First-principles data

Crystal	Space group	Case	Theory	Remark	Result
monolayer GeSe (SnS type)	-	at -2% strain along the zigzag axis with the other axis held, in a form that is relaxed from a start with the two planes slid opposite ways, and the metals close together between the chalcogens, on the polar form's lattice	r2SCAN	not checked against measurements; the gap closes away from the polar form, so it's sensitive to the k-mesh	total-energy difference E − E(polar) -24.87 meV per 4-atom cell
bare wurtzite ZnO(101̄0)	-	ordered monolayer of the alcohol C10H5F17O (R-OH → RO* + H*, R = 1H,1H,2H,2H-perfluorodecyl, H* on a surface anion)	rev-vdW-DF2	not checked against measurements; a small difference, which magnifies errors; at one density or more, protons moved, so the layer isn't quite the equation's product	incremental reaction energy per added molecule (1.99 → 2.39 nm⁻², negative if exothermic) -1.5 eV; incremental reaction energy per added molecule (2.39 → 2.98 nm⁻², negative if exothermic) -2.0 eV
a Si dangling bond (backed by two Si and one O) near the interface of Al2O3 on Si(001)	-	0.6 Å into the Si from interface 2, the lower (001) face of Si against Al2O3, total charge 0, reaction: Si• + HF → Si-F + H	LC-ωPBE + transition-state theory with a kT/h prefactor	one path at one site in one model; the released atom ends up bonded, not free; an end point may not be fully relaxed; more than one step, with one saddle converged; not checked against measurements	base-10 logarithm of the reverse rate constant (s⁻¹) including zero-point energy at 125 °C -11.4; base-10 logarithm of the reverse rate constant (s⁻¹) including zero-point energy at 400 °C -1.2
monoclinic Ga₂O₃	-	Ga-site Al neighboring Ga-site Ge (Al_Ga–Ge_Ga), charge +1, on the Ga site with 6 O at 1.94 to 2.07 Å and the Ga site with 4 O at 1.84 to 1.87 Å, atom: Al with 6 O at 1.87 to 1.98 Å, part of the defect	HSE06 ΔSCF on r2SCAN geometries	such values missed their lab check, which had only other elements	Al 2p core-level binding energy shift relative to substitutional Al on the Ga site in charge state 0 0.47 eV
Rh(CH₂CHCHCH₂)(ads) → Rh(CH₂CHCHCH)(ads) + H(ads) on the Rh(100) surface	-	-	rev-vdW-DF2	this method missed its lab check	reaction barrier measured from the adsorbed reactant 0.46 eV
bare (0001) face of beta-Si₃N₄	-	O atom (bonded to C and Al, and to Si of the surface) of intact adsorbed AlMe2(OiPr), adsorbate coverage of 0.67 per nm²	r2SCAN ΔSCF on r2SCAN+rVV10 geometries	its lab check passed, but had no case like this; the surface is metastable, as it has a lower form; at best metastable, as a reacted form is lower	O 1s binding energy (referenced to the vacuum level of the adsorbate-free surface, calibrated to one measured line) 539.14 eV
amorphous indium-gallium oxide (3:1 In:Ga)	-	In atom (neighbours O at 2.05, 2.13, 2.21 and 2.33 Å; H at 1.79 Å; nearest metal In at 3.14 Å; 1.79 Å from the defect) at interstitial H (charge -1; as H on metal; nearest metals In at 1.8 Å, Ga at 2.1 Å, In at 2.7 Å, In at 2.9 Å and In at 3.3 Å)	LAK ΔSCF on r2SCAN geometries	not checked against measurements; a learned potential made the glass; usually not the lowest form at this charge; without the cell's charged background, about 0.2 eV higher per unit of positive charge	E_B(In 3d) − ⟨E_B(In 3d, defect-free film)⟩ -0.22 eV
zinc-blende ZnSe	F4̄3m, cubic	Se-site F (F_Se), 1E20 defects/cm3 of charge +1, F relaxes away from the ideal site, phonon scattering by carriers not included	PBEsol (partly with r2SCAN force constants) + T-matrix and Boltzmann transport	the same calculation in r2SCAN missed its lab check on dopants that give free carriers; the defect's scattering is probably a little low; rough, as a distortion around the defect is nearly unstable	300 K lattice thermal conductivity with phonon MFPs boundary-limited to 20 nm 2.82 W/mK; 300 K lattice thermal conductivity with phonon MFPs boundary-limited to 100 nm 4.38 W/mK; 300 K lattice thermal conductivity with phonon MFPs boundary-limited to 1000 nm 6.18 W/mK
an O vacancy with added H near the interface of amorphous HfO2 on amorphous Al2O3	-	5.0 Å into the amorphous Al2O3 from interface 1	TASK	one site in one model; one charge is only metastable; the glass itself may hold the carrier; the passivant doesn't stay bonded at the defect; the same calculation in HSE06 missed its lab check	trap energy E_T − E_V for the +2/+1 transition, with respect to the a-HfO₂ valence band -0.32 eV
bare anatase TiO2(101)	-	surface Ti atom (bonded to 5 O and H, and to C of the adsorbate; 0.7 Å below the adsorbate-free surface's top heavy atom) beside intact adsorbed AlEt3, coverage 0.86 per nm²	r2SCAN+rVV10	at best metastable, as a reacted form is lower	d_min(Ti–O) 1.88 Å; distance from Ti to its farthest bonded O neighbor 1.98 Å; titanium–hydrogen bond length 2.20 Å; Ti–C(ads) bond length 2.46 Å
reaction Al(C2H5)2Cl* → Al(C2H5)2* + Cl* on η2-CuAl(001)	-	-	non-spin-polarized r2SCAN+rVV10//rev-vdW-DF2	the same calculation in rev-vdW-DF2 missed its lab check; these minima needn't be the lowest	forward E_b with the local minimum just ahead of the TS on the path as initial state 0.736 eV; reverse barrier height measured from the first local minimum past the saddle point 0.155 eV
H-terminated Si(110) (one H per surface Si atom)	-	etch step (*Si)(*SiH)2SiF + F(g) → (*SiH)2SiF2 + *Si• (F• breaking the Si-Si back bond), 1.25 nm² surface cell	r2SCAN+rVV10	-	length of the newly formed Si–F bond in the product 1.60 Å
bulk AlAs (F-43m) in which 3.12% of the aluminum sites are occupied by cadmium (impurity density 6.8×10²⁰ cm⁻³)	-	periodically repeated neutral dopants, lattice constants fixed at the undoped r2SCAN values, no SOC	r2SCAN	not checked against measurements	Fermi level depth below the valence band maximum (undoped host, rigid-band approximation, same hole concentration) 0.144 eV; electronic density of states at E_F from the undoped band structure, held rigid with the same number of valence band holes 7e+21 per eV per cm³
Ge-doped BP (F-43m, 3.12% of P sites substituted, 1.3×10²¹ cm⁻³)	-	periodically repeated neutral dopants, lattice constants fixed at the undoped r2SCAN values, no SOC	TASK on r2SCAN geometries	the same calculation in HSE06 missed its lab check	hole conductivity effective mass 0.385 m_0; plasma energy E_p without background dielectric screening 2.19 eV
BAs (F-43m) with Sn on 1.56% of the B sites (5.7×10²⁰ cm⁻³)	-	periodic array of neutral dopants, at the undoped r2SCAN lattice, no spin-orbit coupling	HSE06 on r2SCAN geometries	not checked against measurements	Fermi level position above the CBM (pristine host, same electron density, compensating jellium) 0.206 eV
InGaZnO₄	-	O recoil, layered Ga/Zn-ordered phase, b < a < c, coordinated to 1 Ga + 3 In, 182 atoms, T = 0 K, direction about 3° from [010] at 43° to the closest bond, passing 0.2 Å from the O atom 3.3 Å along the path	r2SCAN molecular dynamics	may be off, as a trajectory didn't conserve energy well	greatest distance of the primary recoil atom from its original site for an initial kinetic energy of 15.7 eV 4.25 Å
the reaction CH3F* → CH3* + F* on Ir(100)	-	-	harmonic transition-state theory on rev-vdW-DF2	this method missed its lab check on barriers	log10 of the rate constant of the forward reaction in s⁻¹ at 200 °C -1.9; log10 of the rate constant of the forward reaction in s⁻¹ at 300 °C 0.7; log10 of the rate constant of the forward reaction in s⁻¹ at 400 °C 2.5; log10 of the reverse rate coefficient in s⁻¹ per surface site at 300 °C, for unit coverages of the reacting species -4.9; common logarithm of the reaction probability per molecule striking the surface from the gas at 300 °C -11.7
AuAl₂	Fm3̄m, cubic	Cr diffusion via vacancies, Al-site substitutional–vacancy pair, vacancy also on the Al site	RPBE on r2SCAN geometries	not checked against measurements	impurity–vacancy binding energy (positive if attractive) 0.10 eV
Ga vacancy near the SiO₂ interface on both polar faces of GaN	-	3.3 Å deep in GaN from interface 1, the Ga-polar (0001) face of GaN in contact with SiO₂, 4-fold N coordinated	r2SCAN	one site in one model; the defect moves or rebonds away from this site; a broken-symmetry spin state; the same calculation in HSE06 missed its lab check	U_eff (q = +2) -0.21 eV; U_eff (q = +1) -0.18 eV
an extra Cl atom in amorphous Ta4N	-	in one cell, at the highest saddle of the easiest endless path, with nearby atoms Ta 2.26, Ta 2.26, Ta 2.40, Ta 2.44 Å away, without zero-point energy	r2SCAN	not checked against measurements; for H in metallic glasses such barriers are mostly above the measured ones; a learned potential made the glass	E_a,perm (per atom, vs. Cl₂ gas) 2.08 eV
adsorbate-free Al(111)	-	band of the skeletal bend at C bonded to three C and Ru (the lower in wavenumber of 2 such; 2 modes per cell) at the reacting site after the step Ru(dmbd)(CO)3 → Ru(dmbd)(CO)2* + CO* (dmbd = 2,3-dimethylbutadiene), cell area 1.1 nm²	r2SCAN+rVV10	not checked against measurements; the product may have lower forms	IR intensity per cell with the field normal to the surface 1.4 km/mol
OH-covered monoclinic HfO₂(1̄11) (2.3 terminal OH nm⁻², 2.3 bridging OH nm⁻²)	-	band of the antisymmetric Mo-O stretch of O bonded to Hf and Mo (2 modes per cell) at the reacting site before the step O-H* + O-MoO2Cl* → (O)2MoO2* + HCl (earlier: MoO2Cl2 binds at O-H and loses Cl as HCl), cell area 1.3 nm²	r2SCAN+rVV10	not checked against measurements; other bonds also changed, which the equation doesn't show	IR intensity per cell with the field normal to the surface 43 km/mol
AbC/CbA-stacked ZrSSe over HfSe₂ (S, Zr and Se planes from the bottom up)	-	stacking written from the bottom layer up, anion sites capitalized, lattice mismatch fully accommodated by strain	r2SCAN+rVV10	not checked against measurements	stacking energy with respect to AbC AcB 63.36 meV per unit cell; distance from the top atomic plane of the lower layer to the bottom atomic plane of the upper layer 3.645 Å; electrostatic potential difference (vacuum above minus vacuum below) -112.3 mV
first intermediate in the aqueous cleavage of the Si-O bond of Si(OSiH3)3-OSiH3 (a cluster model of SiO2) by HF with H3PO4	-	3 further explicit waters, etchant at 1 mol/L, its parts already together, associative path; at this point: adduct	ωB97M-V/SMD//B3LYP-D4	-	bond order (Wiberg) of the Si–O linkage to the departing fragment 0.50; intrinsic atomic orbital (IAO) charge on the Si center 1.89 e; intrinsic atomic orbital (IAO) charge of the departing oxygen -0.96 e; new-bond Si–F Wiberg index 0.48
near-interface V_Si at the polar faces of 4H-SiC under nitrided SiO₂	-	3.8 Å into the 4H-SiC from interface 2, the C face, (000-1), of 4H-SiC against nitrided SiO2, at a site bonded to 4 C, Fermi level at the VBM of 4H-SiC, against Si	HSE06	one site in one model; the defect moves or rebonds away from this site; not checked against measurements	E_f (q = 0) 7.40 eV
PdSi	Pnma	free-standing 0.56 nm thick (100) film, 8 atomic layers, both faces Si-terminated and cut 0.97 Å above the next Pd layer	r2SCAN	this method missed its lab check on elements' work functions	work function Φ 5.01 eV
freestanding anatase (I41/amd) TiO₂ (101) slab with 6 cation layers	-	2×1 cell, bare, 1 Zn and 1 V_O per 39 Å² cell with Zn substituted for Ti, dopants in the outermost cation layer	r2SCAN+rVV10	not checked against measurements	solution energy (taking up wurtzite ZnO and giving off rutile TiO2) 0.732 eV per Zn; change in vacuum-level discontinuity on dopant incorporation (surface near the dopants minus remote surface) -0.16 eV
amorphous 1:3:2 indium-gallium-zinc oxide	-	Ga atom (bonded to 4 O; 3.56 Å from the defect) at an O vacancy (charge +2; the missing O was bonded to 2 In, 1 Ga and 1 Zn; nearest metals Zn at 2.2 Å, In at 2.3 Å, In at 2.3 Å, Ga at 2.9 Å and Ga at 3.2 Å)	r2SCAN	not checked against measurements; a learned potential made the glass; without the cell's charged background, about 0.2 eV higher per unit of positive charge; with the core hole its sign may differ	Ga 1s XPS binding energy shift (initial-state approximation) referenced to the mean of all Ga sites in the defect-free film 0.40 eV; defect-induced initial-state shift in the Ga 1s binding energy of the same atom 0.39 eV
gas-phase ion-pair formation e⁻ + SbMe2Ph → SbMe2⁺ + Ph⁻ + e⁻	-	-	r2SCAN-D4//ωB97X-D3(BJ)	not checked against measurements	0 K thermochemical limit for the reaction 9.45 eV
alpha-Ge	-	Pt substitutional (Pt_Ge), at the measured lattice, charge +1, spin 1/2, about C3v symmetry, nucleus: Ge with 4 Ge at 2.45 to 2.46 Å, 6.21 Å from the atom with the most spin, mean of 3 alike	PBEsol on HSE06 geometries	sensitive to the k-mesh; the isotropic part lacks core polarization	isotropic component of the germanium-73 hyperfine tensor -11.8 MHz; uniaxial part (A∥ − A_iso)/2 of the Ge-73 hyperfine tensor -0.83 MHz
bare RuAl(110) surface	-	ordered monolayer of the thiol C7H8S (R-SH → RS* + ½ H2, R = benzyl), 2-molecule cell, 3.19 molecules/nm²	r2SCAN+rVV10 on rev-vdW-DF2 geometries	this kind of calculation missed its lab check; r2SCAN+rVV10's magnetism here may be an artefact; such changes were mostly too negative; a ring has leant over, and binds through its carbons	overlayer-induced change in work function ΔW -1.40 eV
regular Si-Si bond near the SiO₂/Si₀.₇₅Ge₀.₂₅(001) interface with Si₀.₇₅Ge₀.₂₅ strained to Si	-	at a depth of 1.5 Å in the Si₀.₇₅Ge₀.₂₅ from interface 1	TASK	one site in one model; one charge is only metastable; the same calculation in HSE06 missed its lab check	ε(+2/0) − E_VBM, Si₀.₇₅Ge₀.₂₅ -1.26 eV